First-principles data

A Zn atom (bonded to 4 O; 3.96 Å from the defect) at an O vacancy (charge 0; the missing O was bonded to 2 Ga and 1 Zn; nearest metals Ga at 1.4 Å, Zn at 1.9 Å, Ga at 2.0 Å, Ga at 3.3 Å and Ga at 3.4 Å) in a-Ga-Zn-O (cation ratio Ga:Zn = 1:1) was studied in HSE06 on r²SCAN geometries (remark: such values missed their lab check; a learned potential made the glass), where its quadrupole coupling C_Q of ⁶⁷Zn equals -26.8 MHz.